First-principles data

crystal, space group, case, functional, remark, result, measured
AsS, C2/c, -, DFT (r2SCAN), doubtful: it includes the strain energy of another functional's geometry, enthalpy of formation -0.18 eV/atom, "formation enthalpy -31 kJ/mol (β, 298.15 K)"
Co3PtSe4S4, C2/m, -, PET-OMat-S (machine-learned potential), doubtful: it includes the strain energy of another functional's geometry, enthalpy of formation -0.30 eV/atom, -
Mg3PtAg2, P4/mmm, -, DFT (PBEsol), -, electronic density of states near the Fermi level (within about 0.2 eV) 0.321 states/eV per atom, -
MgTaRuPt, F-43m, -, hybrid DFT (HSE06), -, calculated band gap 0.00 eV, -
rock-salt MoC, -, -, hybrid DFT (HSE06), -, energy per atom referenced to the WC-type structure 358.3 meV/atom, -
rutile-type TaO2, -, under uniaxial strain of +2.25% in the [100] direction, vdW-DF3-opt1, -, electronic density of states near the Fermi level (within about 0.2 eV) 0.381 states/eV per atom, -
VCo3Ni2, C2/m, -, DFT (PBEsol), doubtful, electronic density of states near the Fermi level (within about 0.2 eV) 1.230 states/eV per atom; spin polarisation near the Fermi level -42.51 %; highest spin magnetic moment among all atomic sites 1.078 μB, -
Ta2RhPt, Cmmm, -, PBEsol+DMFT, -, max. long-lived d moment (PM state) 0.045 μB; maximum instantaneous local moment of a d shell 1.250 μB; quasiparticle mass enhancement 1/Z 1.017, -
Cu8In2SnPbSb4, Cmmm, -, DFT (PBEsol), doubtful: it relaxed to a cell whose proportions differ from the given one's by over 8%, lowest optical phonon frequency at Γ (imaginary shown as negative) -76.19 cm^-1, -
ordered In0.25Ga0.75Te, R3m, -, r²SCAN+D3(BJ), -, enthalpy of formation -0.41 eV/atom, -
Pb4Hg3S6Se, R3m, -, SCAN, doubtful: it includes the strain energy of another functional's geometry, enthalpy of formation -0.29 eV/atom, -
Sr4AuHg3, Pmm2, -, vdW-DF2, -, enthalpy of formation -0.78 eV/atom, -